| Compound | Space group | Theory | Photon energy at which absorption reaches 1 per μm [eV] | Electronic permittivity by independent particles | Abbe number | Calculated height of the onset of absorption above the band gap [eV] |
|---|---|---|---|---|---|---|
| SnBr2 | Pnma | an independent-particle absorption spectrum (r2SCAN, shifted to HSE06's gap) | 3.14 | 5.86 | 10.5 | 0.03 |